Computed values

Nb4Ga2C (F-43m), (110) facet
functional: r2SCAN meta-GGA
surface energy σ: 2.37 J/m²

Sr3Sn4Sb (Cmc21), (110) facet
functional: r²SCAN+rVV10
surface energy σ: 0.63 J/m²

HfRhCu2 (I4/mmm), (001) facet
functional: r2SCAN meta-GGA
surface energy σ: 2.12 J/m²

Ag4BiIn3(SeO4)8 (C2/m), (10-1) surface
functional: r2SCAN meta-GGA
surface energy σ: 0.35 J/m²

CuHgTe2 (I-42d), (103) facet
functional: r²SCAN+rVV10
surface energy σ: 0.41 J/m²

ScHf3N4 (Pm-3m), (100) facet
functional: DFT (PBEsol)
surface energy σ: 1.64 J/m²

Y7Ag3 (P63mc), (11-22) surface
functional: r2SCAN meta-GGA
surface energy σ: 1.08 J/m²

TiCoRuAl (F-43m), (111) surface, no spin
functional: r2SCAN meta-GGA
remark: may be polar
surface energy σ: 3.30 J/m²

Ba7ScW8O32 (I-4), (112) facet
functional: r2SCAN meta-GGA
surface energy σ: 0.50 J/m²

damiaoite (PtIn2), (111) facet
functional: r²SCAN+rVV10
surface energy σ: 1.08 J/m²

Th2Al3Si4 (Cmce), (101) surface
functional: r2SCAN meta-GGA
surface energy σ: 0.99 J/m²

NiGa2O4 (Imma), (001) facet
functional: r2SCAN meta-GGA
surface energy σ: 1.59 J/m²